[r²SCAN] IrRbP in P4/nmm, no. 129: minimum eigenvalue of the electron-phonon resistivity tensor ρ_e-ph at 300 K = 17.92 uOhm cm, ratio of the largest to the smallest principal resistivity = 12.13, r2SCAN electron-phonon resistivity at 77 K in the Ziman approximation = 3.75 uOhm cm, temperature coefficient of resistivity (TCR) due to electron-phonon scattering at 300 K, calculated with r2SCAN = 0.38 % per K, r2SCAN Drude scattering time τ at 300 K = 20.1 fs, unscreened plasma frequency ω_p from the r²SCAN functional = 3.07 eV
[PBEsol] Pd2BaP2 in P4/mmm, no. 123: minimum eigenvalue of the electron-phonon resistivity tensor ρ_e-ph at 300 K = 16.87 uOhm cm, ratio of the largest to the smallest principal resistivity = 3.14, resistivity due to phonon scattering at 77 K, calculated with Ziman's formula = 3.60 uOhm cm, phonon-limited temperature coefficient of resistivity α (300 K) = 0.37 % per K, Drude relaxation time at 300 K = 12.5 fs, plasma frequency (PBEsol) = 4.24 eV
[PBEsol] AlLuC in Cmcm, no. 63: minimum eigenvalue of the electron-phonon resistivity tensor ρ_e-ph at 300 K = 11.29 uOhm cm, ratio of the largest to the smallest principal resistivity = 1.79, resistivity due to phonon scattering at 77 K, calculated with Ziman's formula = 1.51 uOhm cm, phonon-limited temperature coefficient of resistivity α (300 K) = 0.46 % per K, Drude relaxation time at 300 K = 33.0 fs, plasma frequency (PBEsol) = 3.05 eV
[PBEsol] AlAgNa in Cmcm, no. 63: minimum eigenvalue of the electron-phonon resistivity tensor ρ_e-ph at 300 K = 6.83 uOhm cm, ratio of the largest to the smallest principal resistivity = 5.64, resistivity due to phonon scattering at 77 K, calculated with Ziman's formula = 1.78 uOhm cm, phonon-limited temperature coefficient of resistivity α (300 K) = 0.36 % per K, Drude relaxation time at 300 K = 14.8 fs, plasma frequency (PBEsol) = 5.79 eV
[r²SCAN] PbThTe in P4/nmm: minimum eigenvalue of the electron-phonon resistivity tensor ρ_e-ph at 300 K = 9.24 uOhm cm, ratio of the largest to the smallest principal resistivity = 25.79, r2SCAN electron-phonon resistivity at 77 K in the Ziman approximation = 2.82 uOhm cm, temperature coefficient of resistivity (TCR) due to electron-phonon scattering at 300 K, calculated with r2SCAN = 0.34 % per K, r2SCAN Drude scattering time τ at 300 K = 19.8 fs, unscreened plasma frequency ω_p from the r²SCAN functional = 4.26 eV
[PBEsol] Ni2ThSi2 in I4/mmm, no. 139: minimum eigenvalue of the electron-phonon resistivity tensor ρ_e-ph at 300 K = 11.67 uOhm cm, ratio of the largest to the smallest principal resistivity = 1.94, ρ(300 K) for 8 nm × 8 nm wire = 21.2 uOhm cm
[r²SCAN] ordered Mg0.4Zn0.6Pt in Cmmm, no. 65: minimum eigenvalue of the electron-phonon resistivity tensor ρ_e-ph at 300 K = 3.04 uOhm cm, ratio of the largest to the smallest principal resistivity = 1.65, r2SCAN electron-phonon resistivity at 77 K in the Ziman approximation = 0.77 uOhm cm, temperature coefficient of resistivity (TCR) due to electron-phonon scattering at 300 K, calculated with r2SCAN = 0.353 % per K, r2SCAN Drude scattering time τ at 300 K = 26.1 fs, unscreened plasma frequency ω_p from the r²SCAN functional = 6.76 eV
[PBEsol] Al2Pd2Ba in I4/mmm, no. 139: minimum eigenvalue of the electron-phonon resistivity tensor ρ_e-ph at 300 K = 11.97 uOhm cm, ratio of the largest to the smallest principal resistivity = 2.86, resistivity due to phonon scattering at 77 K, calculated with Ziman's formula = 2.97 uOhm cm, phonon-limited temperature coefficient of resistivity α (300 K) = 0.35 % per K, Drude relaxation time at 300 K = 11.7 fs, plasma frequency (PBEsol) = 5.24 eV
[r²SCAN] CuTcSc2 in P4/mmm, no. 123: minimum eigenvalue of the electron-phonon resistivity tensor ρ_e-ph at 300 K = 10.86 uOhm cm, ratio of the largest to the smallest principal resistivity = 2.45, r2SCAN electron-phonon resistivity at 77 K in the Ziman approximation = 2.83 uOhm cm, temperature coefficient of resistivity (TCR) due to electron-phonon scattering at 300 K, calculated with r2SCAN = 0.362 % per K, r2SCAN Drude scattering time τ at 300 K = 11.9 fs, unscreened plasma frequency ω_p from the r²SCAN functional = 4.78 eV
[PBEsol] Cu2ScSi2 in I4/mmm, no. 139: minimum eigenvalue of the electron-phonon resistivity tensor ρ_e-ph at 300 K = 9.44 uOhm cm, ratio of the largest to the smallest principal resistivity = 1.12, resistivity due to phonon scattering at 77 K, calculated with Ziman's formula = 1.11 uOhm cm, phonon-limited temperature coefficient of resistivity α (300 K) = 0.39 % per K, Drude relaxation time at 300 K = 25.1 fs, plasma frequency (PBEsol) = 4.46 eV
[PBEsol] LiAu3 in I4/mmm: minimum eigenvalue of the electron-phonon resistivity tensor ρ_e-ph at 300 K = 3.91 uOhm cm, ratio of the largest to the smallest principal resistivity = 1.46, resistivity due to phonon scattering at 77 K, calculated with Ziman's formula = 0.98 uOhm cm, phonon-limited temperature coefficient of resistivity α (300 K) = 0.35 % per K, Drude relaxation time at 300 K = 21.6 fs, plasma frequency (PBEsol) = 6.76 eV
[PBEsol] SrPtSi3 in I4mm: minimum eigenvalue of the electron-phonon resistivity tensor ρ_e-ph at 300 K = 18.64 uOhm cm, ratio of the largest to the smallest principal resistivity = 1.49, resistivity due to phonon scattering at 77 K, calculated with Ziman's formula = 2.43 uOhm cm, phonon-limited temperature coefficient of resistivity α (300 K) = 0.39 % per K, Drude relaxation time at 300 K = 10.5 fs, plasma frequency (PBEsol) = 4.72 eV
[PBEsol] ordered PdHg0.5Zn0.5 in I4/mmm, no. 139: minimum eigenvalue of the electron-phonon resistivity tensor ρ_e-ph at 300 K = 2.62 uOhm cm, ratio of the largest to the smallest principal resistivity = 2.14, resistivity due to phonon scattering at 77 K, calculated with Ziman's formula = 0.80 uOhm cm, phonon-limited temperature coefficient of resistivity α (300 K) = 0.35 % per K, Drude relaxation time at 300 K = 25.9 fs, plasma frequency (PBEsol) = 6.83 eV
[PBEsol] Pd2MgCa in P4/mmm, no. 123: minimum eigenvalue of the electron-phonon resistivity tensor ρ_e-ph at 300 K = 6.06 uOhm cm, ratio of the largest to the smallest principal resistivity = 1.16, resistivity due to phonon scattering at 77 K, calculated with Ziman's formula = 1.29 uOhm cm, phonon-limited temperature coefficient of resistivity α (300 K) = 0.35 % per K, Drude relaxation time at 300 K = 23.0 fs, plasma frequency (PBEsol) = 5.79 eV
[PBEsol] InTi3C2 in R3m, no. 160: minimum eigenvalue of the electron-phonon resistivity tensor ρ_e-ph at 300 K = 10.03 uOhm cm, ratio of the largest to the smallest principal resistivity = 4.28, resistivity due to phonon scattering at 77 K, calculated with Ziman's formula = 1.14 uOhm cm, phonon-limited temperature coefficient of resistivity α (300 K) = 0.44 % per K, Drude relaxation time at 300 K = 41.3 fs, plasma frequency (PBEsol) = 2.96 eV
[PBEsol] Ga3Zn3Nb2 in R-3m, no. 166: minimum eigenvalue of the electron-phonon resistivity tensor ρ_e-ph at 300 K = 13.69 uOhm cm, ratio of the largest to the smallest principal resistivity = 1.00, resistivity due to phonon scattering at 77 K, calculated with Ziman's formula = 1.98 uOhm cm, phonon-limited temperature coefficient of resistivity α (300 K) = 0.37 % per K, Drude relaxation time at 300 K = 15.3 fs, plasma frequency (PBEsol) = 4.83 eV
[PBEsol] Li4H in Pm-3m, no. 221: minimum eigenvalue of the electron-phonon resistivity tensor ρ_e-ph at 300 K = 38.43 uOhm cm, ratio of the largest to the smallest principal resistivity = 1.00, resistivity due to phonon scattering at 77 K, calculated with Ziman's formula = 2.43 uOhm cm, phonon-limited temperature coefficient of resistivity α (300 K) = 0.48 % per K, Drude relaxation time at 300 K = 8.5 fs, plasma frequency (PBEsol) = 3.87 eV
[PBEsol] Ru2YGe2 in I4/mmm, no. 139: minimum eigenvalue of the electron-phonon resistivity tensor ρ_e-ph at 300 K = 14.32 uOhm cm, ratio of the largest to the smallest principal resistivity = 1.96, ρ(300 K) for 8 nm × 8 nm wire = 23.5 uOhm cm
[PBEsol] Ru2CaP2 in I4/mmm, no. 139: minimum eigenvalue of the electron-phonon resistivity tensor ρ_e-ph at 300 K = 12.44 uOhm cm, ratio of the largest to the smallest principal resistivity = 1.43, resistivity due to phonon scattering at 77 K, calculated with Ziman's formula = 1.85 uOhm cm, phonon-limited temperature coefficient of resistivity α (300 K) = 0.39 % per K, Drude relaxation time at 300 K = 17.6 fs, plasma frequency (PBEsol) = 4.22 eV
[PBEsol] AlB2 in P6/mmm, no. 191: minimum eigenvalue of the electron-phonon resistivity tensor ρ_e-ph at 300 K = 3.32 uOhm cm, ratio of the largest to the smallest principal resistivity = 1.15, resistivity due to phonon scattering at 77 K, calculated with Ziman's formula = 0.10 uOhm cm, phonon-limited temperature coefficient of resistivity α (300 K) = 0.55 % per K, Drude relaxation time at 300 K = 16.4 fs, plasma frequency (PBEsol) = 9.06 eV
[PBEsol] Cd2PtPd in P4/mmm, no. 123: minimum eigenvalue of the electron-phonon resistivity tensor ρ_e-ph at 300 K = 2.18 uOhm cm, ratio of the largest to the smallest principal resistivity = 2.12, resistivity due to phonon scattering at 77 K, calculated with Ziman's formula = 0.68 uOhm cm, phonon-limited temperature coefficient of resistivity α (300 K) = 0.35 % per K, Drude relaxation time at 300 K = 31.7 fs, plasma frequency (PBEsol) = 6.78 eV
[PBEsol] BeAu in P213, no. 198: minimum eigenvalue of the electron-phonon resistivity tensor ρ_e-ph at 300 K = 22.90 uOhm cm, ratio of the largest to the smallest principal resistivity = 1.00, resistivity due to phonon scattering at 77 K, calculated with Ziman's formula = 2.97 uOhm cm, phonon-limited temperature coefficient of resistivity α (300 K) = 0.40 % per K, Drude relaxation time at 300 K = 8.5 fs, plasma frequency (PBEsol) = 5.00 eV
[PBEsol] ZnZr7 in P-6m2, no. 187: minimum eigenvalue of the electron-phonon resistivity tensor ρ_e-ph at 300 K = 126.86 uOhm cm, ratio of the largest to the smallest principal resistivity = 1.15, resistivity due to phonon scattering at 77 K, calculated with Ziman's formula = 24.50 uOhm cm, phonon-limited temperature coefficient of resistivity α (300 K) = 0.35 % per K, Drude relaxation time at 300 K = 5.4 fs, plasma frequency (PBEsol) = 2.61 eV
[PBEsol] Cu2Li in P-3m1, no. 164: minimum eigenvalue of the electron-phonon resistivity tensor ρ_e-ph at 300 K = 3.18 uOhm cm, ratio of the largest to the smallest principal resistivity = 3.29, ρ(300 K) for 8 nm × 8 nm wire = 8.0 uOhm cm